Calculated properties

With r²SCAN+rVV10, we obtain for AsBa₄Br₂Rh (space group P2/m) an electron DOS mass m_de of 1.3 m₀, a CB effective density of states at 300 K of 3.7e+19 cm⁻³, an energy separation between the two lowest conduction bands of 0.56 eV, a valence-band hole effective mass of 2.8 m₀, a valence-band density-of-states effective mass of 3.1 m₀ and an effective valence band density of states (300 K) of 1.3e+20 cm⁻³.

Calculations on Ga₃Ni₂Sc₂ (space group C2/m) with r²SCAN yield a 4p orbital population per Ga atom (occupied states) of 2.5 and an occupied Ga 4p band center relative to the Fermi level of -3.36 eV.

With r²SCAN, we obtain for Al₁₁La₅Ni₆ (space group Cmmm) a product of resistivity and electron mean free path along the least favourable axis of 69.6 ×10⁻¹⁶ Ω m².

With r²SCAN, we obtain for Au4GaAl (space group P21/c) a mean net atomic charge of Au from Bader analysis of -0.65 e, a mean net atomic charge of Ga from Bader analysis of 0.70 e and a mean net atomic charge of Al from Bader analysis of 1.90 e.

Calculations on La₆Sb₂SnTe₃ (space group C2/m) with r²SCAN+rVV10 yield a cell volume per atom of 34.5 Å3/atom.

Calculations on Cl₆IP (space group P4̄2₁m) with r²SCAN+rVV10 yield a phosphorus electric field gradient (V_zz) of 0.084 ×10²¹ V/m², an EFG asymmetry (P) of 0.00, an iodine electric field gradient (V_zz) of 177 ×10²¹ V/m², an EFG asymmetry (I) of 0.01, a magnitude of C_Q(I) of 2946 MHz and a highest NQR transition frequency for I of 884 MHz.

With r²SCAN, we obtain for Ba₈Pd₅Pt (space group I4̄) a product of resistivity and electron mean free path along the least favourable axis of 55.3 ×10⁻¹⁶ Ω m².

Calculations on Sr2YFeO5 (space group Cmc21) with HSE yield a largest sphere-integrated Fe moment magnitude of 3.77 Bohr magnetons and a largest sphere-integrated O moment magnitude of 0.21 Bohr magnetons.

With r²SCAN, we obtain for Sc4BiSb2As (space group P2/m) an elastic stiffness constant C46 of 16.8 GPa.

With r²SCAN+rVV10, we obtain for Tl9CeTe6 (space group I4/m) a shortest Ce–Te bond length of 3.18 Å and a shortest Tl–Te bond length of 3.22 Å.

Calculations on N₂O₃Ti₃ (space group Cmcm) with r²SCAN yield a linear pressure coefficient of E_g of 2.8 meV/GPa, a calculated change in band gap per unit volumetric strain of -0.55 eV, a calculated rate of change of the minimum vertical gap with the natural logarithm of volume of -0.86 eV and a modulus of hydrostatic compression of 195 GPa.

With r²SCAN, we obtain for Au₈Ca₃In (space group R3m) a product of resistivity and electron mean free path along the least favourable axis of 23.1 ×10⁻¹⁶ Ω m².

Calculations on SrPtF6 (space group P-31c) with r²SCAN yield a 5d orbital population per Pt atom (occupied states) of 7.3, a mean energy of the filled platinum 5d states measured from the valence band edge of -3.12 eV, a 2p orbital population per F atom (occupied states) of 5.6 and a mean energy of the filled fluorine 2p states measured from the valence band edge of -3.36 eV.

Calculations on tetragonal Mo5Si3 (space group I4/mcm) with r²SCAN yield an interband imaginary permittivity ε″ at 0.5 eV of 88, an interband imaginary permittivity ε″ at 0.75 eV of 81, an interband imaginary permittivity ε″ at 1 eV of 63, an interband imaginary permittivity ε″ at 1.25 eV of 47, an interband imaginary permittivity ε″ at 1.5 eV of 33 and an interband imaginary permittivity ε″ at 2 eV of 22.

Calculations on AlCr₈Nb₃ (space group R3m) with r²SCAN yield a bare conduction-electron plasma energy E_p of 3.32 eV, a lowest principal unscreened plasma frequency of 2.97 eV, a lowest bulk plasmon energy of 11.73 eV, a percentage of solar radiation absorbed by an opaque slab of 37 %, a light transmittance τ_v of a 10 nm layer of 10 % and a hyperbolic bandwidth of 0.00 eV.

Calculations on Bi2HfS5 (space group Cmcm) with r²SCAN+rVV10 yield a volumetric mass density of 5.61 g/cm^3.